bare Mo(110), band of the bend of SiH bonded to four Mo (the higher in wavenumber of 2 such; one mode per cell) at the reacting site after the step SiH2Cl* → SiH2* + Cl* (earlier: SiH2Cl2 dissociates at its bond to Cl), 1.1 nm² cell by PBEsol (remark: not checked against measurements; the product may have lower forms) → infrared band strength per cell for out-of-plane polarisation 3.3 km/mol
an N dangling bond (backed by two Ga and one Al) with Se in place of the N near the interface of Si3N4 on the polar faces of Al0.25Ga0.75N, 1.1 Å into the Al0.25Ga0.75N from interface 2, the N face, (000-1), of Al0.25Ga0.75N against Si3N4 by HSE06 (remark: one site in one model; one charge is only metastable; includes a wider rearrangement of the stack; the carrier is trapped on other atoms nearby; this method missed its lab check) → Fermi level position above the Al0.25Ga0.75N VBM where the stable charge state changes between 0 and -1 4.49 eV, Fermi level position above the Al0.25Ga0.75N VBM where the stable charge state changes between 0 and -2 4.05 eV
amorphous In-Ga-Zn-O (In:Ga:Zn = 1:4:1), Ga atom (bonded to 4 O; 2.53 Å from the defect) at interstitial H (charge -1; as H on metal; nearest metals Ga at 1.7 Å, Zn at 1.9 Å, Ga at 2.5 Å, Ga at 2.6 Å and Ga at 3.2 Å) by r2SCAN (remark: not checked against measurements; a learned potential made the glass; usually not the lowest form at this charge; without the cell's charged background, about 0.2 eV higher per unit of positive charge; with the core hole its sign may differ) → initial-state Ga 1s core-level binding energy shift relative to the Ga average in the defect-free film 0.47 eV, initial-state chemical shift of the Ga 1s XPS binding energy from the same atom's defect-free value 0.02 eV
COOH* → CO* + OH* on Al-terminated NiAl(100) by harmonic transition-state theory on optB88-vdW//rev-vdW-DF2 (remark: the same calculation in rev-vdW-DF2 missed its lab check on barriers) → log10 of the forward rate coefficient in s⁻¹ at 200 °C 7.3, log10 of the forward rate coefficient in s⁻¹ at 300 °C 8.3, log10 of the forward rate coefficient in s⁻¹ at 400 °C 9.1, common logarithm of the rate constant of the back reaction in s⁻¹ per site, at 300 °C and unit coverages -4.4
tetragonal (P42/nmc) HfO2 doped with Mg on 3.12% of the cation sites, with compensating vacancies on 1.56% and uncompensated vacancies on 1.56% of the O sites, fully relaxed, single Hf31MgO62 SQS by r2SCAN+rVV10 (remark: the tetragonal cell is distorted, and is tetragonal only on average; the cell is held, and may deform if free) → effective polar-mode frequency 181 cm^-1
hydroxylated cubic bixbyite In2O3(111) (3.4 bridging OH/nm²), C atom (in C5H7O2; bonded to H and 2 C) of reacted acetylacetone (enol) (split into C5H7O2 (on In) and H (on O)), areal coverage of 0.56 per square nanometer by PBEsol ΔSCF on r2SCAN+rVV10 geometries (remark: other products may be lower) → C 1s core ionization energy (relative to the vacuum level of the surface with no adsorbate, calibrated using one experimental peak) 288.72 eV
rutile tin dioxide, substitutional Cl impurity at the O site (Cl_O), defect charge of +1 by HSE06 (remark: its small supercell probably lowers the symmetry; rough, as an atom is too loosely held to be harmonic) → Cl–Sn bond-stretching force constant (closest Sn atom among the neighbours of Cl and of its original site) 9.2 eV/Å², Cl–Sn bond-stretching force constant k (2nd–3rd closest Sn among the neighbours of Cl and of its original site) 8.0 eV/Å², Cl–O bond-stretching force constant (closest O atom among the neighbours of Cl and of its original site) 4.3 eV/Å²
monoclinic HfO2 [P21/c], La on Hf's site next to interstitial Cu, net spin 1 μB at charge +1 and 0 μB at charge 0 by HISS → ΔQ in the one-dimensional configuration coordinate diagram (+1/0) 6.47 amu^½ Å, max. atomic displacement, +1/0 0.66 angstrom
H3PO4-mediated Si–N bond breaking with H3O⁺ participation in the Si(NHSiH3)(NH2)2-NH2 cluster model of SiN_x in aqueous media, 3 more waters included explicitly, 1 mol dm⁻³ etchant with its components already associated, proceeds associatively by PBE0-D3(BJ)/SMD//B3LYP-D4 (remark: this method missed its lab check; ωB97M-V's Si-N barriers are far below those from measured etch rates) → activation free energy at 25 °C (largest rise from the reactants or any earlier minimum, on or off the pathway) 40.3 kJ/mol, log10 of the Eyring rate constant per bond (s⁻¹) at 25 °C and 1 M preassociated etchant 5.7
α-cristobalite SiO2(101) with 4.9 single silanols per nm², band of the bend of OH bonded to Si and Zn (one mode per cell) at the reacting site after the step Zn-O-H* + Hf(NMe2)4 → Zn-O-Hf(NMe2)3* + HNMe2 (earlier: ZnMe2 binds at O-H and loses Me as CH4, then H2O replaces the grafted group's Me with OH, releasing CH4), 1.6 nm² cell by r2SCAN+rVV10 (remark: such values missed their lab check in r2SCAN+rVV10; the product may have lower forms) → harmonic frequency 1054 cm^-1, harmonic band position after H → D exchange 803 cm^-1
zirconium nitride (ZrN) [Fm-3m, #225], under uniaxial tension along [211], all other stress components relaxed by r2SCAN (remark: not checked against measurements) → engineering strain corresponding to the ideal tensile strength 16 %
gaseous CoBr(CO)3, name: bromotricarbonylcobalt by CCSD(T)//ωB97X-D3(BJ) (remark: not checked against measurements; a ground state's spin is unsure; spin-contaminated) → vertical electron affinity (VEA) 1.43 eV
Si(111), with one OH on each top Si atom, ordered monolayer of the aminosilane C12H29NSi (O-H* + R-SiMe2(NMe2) → O-SiMe2R* + HNMe2, R = octyl), 2.61 molecules per nm², 1 per cell by r2SCAN+rVV10 on rev-vdW-DF2 geometries (remark: this kind of calculation missed its lab check; such changes were mostly too negative) → work function shift relative to the uncoated surface, from the vacuum potential step in the absence of band bending -0.17 eV
CoF2(s) [P42/mnm], etch reaction CoF2(s) + Hacac(g) → CoF(acac)(g) + HF(g) by rev-vdW-DF2//r2SCAN+rVV10 (remark: only r2SCAN+rVV10 has a lab check's verdict) → energy of the overall reaction per atom removed 1.59 eV
amorphous In-Ga-Zn-O (In:Ga:Zn = 1:3:2), In atom (bonded to 6 O; 2.04 Å from the defect) at an O vacancy (charge +2; the missing O was bonded to 1 In, 2 Ga and 1 Zn; nearest metals In at 2.0 Å, Ga at 2.3 Å, Zn at 2.4 Å, Ga at 2.4 Å and In at 2.7 Å) by HSE06 on r2SCAN geometries (remark: such values missed their lab check, which had only other elements; a learned potential made the glass; includes a lasting rearrangement of the glass) → indium-115 quadrupolar coupling C_Q 265 MHz
an adlayer of CH3C on Al/Ru-terminated RuAl(110), 1.01 nm² cell by optB88-vdW//rev-vdW-DF2 (remark: not checked against measurements; a forced packing, past saturation; lies above a mixture of thinner and denser layers in rev-vdW-DF2) → E_form per adsorbate (mean, 10.9 nm⁻², reference states CH4(g), H2(g)) 2.20 eV